First-principles data

With HISS, we obtain for Nb2WB6 (R-3m) (remark: doubtful: the cell and its end members may not have kept one structure) a mixing energy relative to NbB2 and WB2 in the P6/mmm structure of -4.066 meV atom⁻¹.